Compound  Space group  System  Theory  Result
SrNbO2N (strontium niobium oxynitride)  Ima2  -  HSE06 + SOC  undoped conductivity over relaxation time (900 K) 0.0031 ×10¹⁸ per Ω m s
Mg4CdTe5  P3m1  -  r²SCAN and r²SCAN+rVV10  largest Pockels coefficient 1.80 pm/V; largest n3r 22.4 pm/V; largest n3r over the permittivity along the field 2.91 pm/V
Y2MgZrO6  P21/c  at 300 K  r2SCAN  lattice thermal conductivity 3.3 W/(m K); isotopically pure lattice thermal conductivity 3.3 W/(m K); lattice thermal conductivity in 100 nm grains 2.5 W/(m K); lattice thermal diffusivity 1.2 mm²/s; isochoric heat capacity 2.67 MJ/(m³ K); heat capacity weighted anharmonic linewidth percent of frequency 3.1
SrPtWO6  P312  -  r2SCAN  highest phonon frequency 771 cm-1; mean phonon frequency 360 cm-1; Debye temperature of the mean phonon frequency 691 K; widest phonon gap 150 cm-1; zero point energy 67.0 meV/atom; isochoric specific heat at 298 K 0.301 J/(g K)